compound, case, functional, remark, "lowest segregation energy E_seg,min with respect to the most stable solute site in bulk Al (negative if bound) [eV]"
Si at the Σ3(111)[1-10] coherent twin boundary in fcc Al, number of solute atoms per unit GB area = 1.21 nm⁻², r2SCAN meta-GGA, this method missed its lab check; the solute's site lies off the boundary plane, -0.04